DFT results

PBE run on monoclinic Hg2 Na5 in C2/c, No. 15 finished: calculated band gap = 0.0 eV